Langmuir–Hinshelwood reaction between N2H4* and F* giving NH2NH* and HF* on Mo/N-terminated beta-Mo2N(001); rev-vdW-DF2; N-H bond length in the transition state (breaking bond): 2.34 angstrom; H···F distance in the TS geometry (bond making): 0.96 angstrom; abs(ν_imag) at the TS, rigid slab: 254 cm-1; net adsorbate charge at the transition state from Bader analysis: -0.53 e; ΔE_ZPE‡ for the forward reaction: -0.09 eV
hafnia (space group No. 14), monoclinic baddeleyite phase, a < b < c, β = 100°, [010] tension, all other stress components relaxed; DFT (PBEsol); true tensile stress σ at ε = 1%: 2.79 GPa; true tensile stress σ at ε = 2.5%: 7.14 GPa; true tensile stress σ at ε = 5%: 14.5 GPa; true tensile stress σ at ε = 7.5%: 21.3 GPa; true tensile stress σ at ε = 8.8%: 24.2 GPa; true tensile stress σ at ε = 10%: 26.6 GPa
the gas-phase protolysis Mo(CH2CHCH2)Cp(CO)2 + CH3OH → Mo(CH3O)Cp(CO)2 + CH3CHCH2; transition-state theory with Eckart tunneling on PW6B95-D3(BJ)//ωB97X-D3(BJ) (remark: the same calculation in ωB97M-V missed its lab check on rates; part of the path wasn't followed, so the barrier may be higher); log10 of the high-pressure-limit rate constant (cm³ molecule⁻¹ s⁻¹) at 100 °C: -27.7; log10 of the high-pressure-limit rate constant (cm³ molecule⁻¹ s⁻¹) at 200 °C: -24.9; log10 of the high-pressure-limit rate constant (cm³ molecule⁻¹ s⁻¹) at 300 °C: -23.1; log10 of the high-pressure-limit rate constant (cm³ molecule⁻¹ s⁻¹) at 400 °C: -21.8
gas-phase reaction Al(CH3)ClF → AlCl + CH3F; r2SCAN-D4//PBE0-D3(BJ) (remark: not checked against measurements); ΔH_298K of reaction: 361.8 kJ mol⁻¹
AlEt2Cl adsorbed on bare Cu(111), intact molecule, surface coverage 1.14 nm^-2; r2SCAN+rVV10 (remark: this method missed its lab check; counts from the monomer, though the vapour can be largely dimers); energy of adsorption, negative when adsorption is favorable: -1.58 eV
amorphous InGaZnO4 of low density (5.53 g/cm³), In atom (neighbours O at 2.06, 2.15, 2.20, 2.22, 2.23 and 2.23 Å; nearest metal Zn at 3.07 Å; 5.24 Å from the defect) at an O vacancy holding one H (charge 0; as H on metal; the missing O was bonded to 2 In and 1 Zn; nearest metals Zn at 1.9 Å, In at 2.2 Å, In at 2.2 Å, In at 3.2 Å and Zn at 3.2 Å); r2SCAN meta-GGA (remark: not checked against measurements; a learned potential made the glass; it may ionize in a larger cell; this method's Ga and In couplings were 30 to 70% too small in two measured radicals; the isotropic part lacks core polarization; this form is never the stable one in HSE06); isotropic hyperfine constant A_iso of ¹¹⁵In: 61.0 MHz; weakest principal hyperfine coupling to the indium-115 nucleus: 60.1 MHz; ¹¹⁵In hyperfine interaction along the principal axis of second-strongest coupling: 60.6 MHz; principal ¹¹⁵In hyperfine coupling constant of greatest magnitude: 62.3 MHz
P substituting for Cu at the (112)[1-10] symmetric tilt grain boundary in θ-CuAl2, one solute atom per 0.83 nm²; r2SCAN meta-GGA (remark: not checked against measurements; the fracture surfaces are metastable); Δ(2γ_int) per solute atom in the Rice-Wang model, solute in the as-cleaved position (negative = embrittling): -1.15 eV; segregation-induced change in ideal work of fracture per unit area, solute staying at its as-cleaved site: -0.22 J/m2; free surface segregation energy E_seg (bulk CuAl2 substitutional reference, solute not moved from its as-cleaved site, exothermic negative): -1.30 eV
a-InGaO (In:Ga = 1:2), In atom (with a share of the trapped electrons; neighbours O at 2.11, 2.14, 2.14 and 2.60 Å; nearest metal In at 2.75 Å; 3.91 Å from the defect) at an O vacancy holding one H (charge -1; as H on metal; the missing O was bonded to 4 Ga; nearest metals Ga at 1.7 Å, Ga at 2.0 Å, Ga at 2.2 Å, Ga at 2.2 Å and Ga at 3.3 Å); r2SCAN meta-GGA (remark: a learned potential made the glass; it may ionize in a larger cell; metals trap two of the electrons, and in HSE06 such forms are almost never as stable as charge +1); defect-induced increase in the s-electron population of the atom's sphere: 0.19
pristine Ta(110), ordered monolayer of the carboxylic acid C19H38O2 (R-COOH → RCOO* + ½ H2, R = octadecyl); rev-vdW-DF2 (remark: this kind of calculation missed its lab check; at one density or more, a carboxylate has bent over, and binds through its carbon too); energetically most favorable coverage on a per-molecule basis (out of 3.72, 4.35 and 5.21): 4.35 molecules/nm²
gaseous WOI2, name: diiodooxotungsten; ωB97M-V//ωB97X-D3(BJ) (remark: not checked against measurements; unsure, as CCSD(T) disagrees); vertical IP: 8.50 eV
Bi2Cu2O4Se2Y (space group No. 139), r2SCAN-optimized geometry; HSE06 + Boltzmann transport with a constant mean free path (remark: the same calculation in r2SCAN missed its lab check; so anisotropic that a polycrystal's value can lie far from the mean; numerically unsure, as it hardly conducts in one direction); ordinary low-field Hall coefficient RH for B ∥ a at 295 K (negative for electrons): -0.898 ×10⁻¹⁰ m³/C; low-field ordinary Hall coefficient RH at 295 K for B ∥ c: 9.92 ×10⁻¹⁰ m³/C; 295 K ordinary Hall coeff. (low field, avg. over directions, − for electrons, + for holes): 2.71 ×10⁻¹⁰ m³/C
[CoF2(H2O)4]+ in water, octahedral, spin multiplicity 1; ωB97M-V/SMD//B3LYP-D4 with no outer waters; HOMO energy: -11.761 eV; ε_LUMO (orbital may be diffuse): -0.747 eV; solvation energy ΔE_solv in implicit solvent: -371.1 kJ mol⁻¹; dipole moment about the center of mass: 5.05 D